Computed values

| Formula | Space group | Case | Method | Remark | Energy of formation [eV/atom] |
|---|---|---|---|---|---|
| NaGeF2Br | P21/m, monoclinic | - | DFT (r2SCAN) | - | -2.06 |
| V4Al5 | I4/mmm, tetragonal | - | DFT (LDA) | doubtful: it includes the strain energy of another functional's geometry | -0.17 |
| Rh2B | Pnma | - | r2SCAN+D3(BJ) | - | -0.23 |
| W2Ru2Cu3Ni | Fmmm, orthorhombic | - | AM05 | doubtful: it includes the strain energy of another functional's geometry | 0.22 |
| Ti2Pd3Ag | P4/mmm, tetragonal | - | mBEEF | doubtful: it includes the strain energy of another functional's geometry | -0.49 |
| TiRhCoSn | F-43m, cubic | - | hybrid DFT (HSE06) | not the ground state; doubtful: it includes the strain energy of another functional's geometry | -0.82 |
| RhCo5Ni | R3m, rhombohedral | - | N12 | doubtful: it includes the strain energy of another functional's geometry | 0.07 |
| V2Te3 | R-3, rhombohedral | - | DFT (r2SCAN) | not the ground state | -0.55 |
| Sn4Cd5PbSe2Te8 | Amm2, orthorhombic | - | DFT (r2SCAN) | - | -0.37 |
| Ti8Si2CN3 | Cm, monoclinic | - | PET-OMAD-S (machine-learned potential) | - | -1.34 |
| TiSe2 | P63/mmc | sheet, 1 layer | r2SCAN+rVV10 | doubtful: it includes the strain energy of another functional's geometry | -1.23 |
| Mg5S3TeSe | Imm2, orthorhombic | - | PET-OMat-S (machine-learned potential) | - | -1.22 |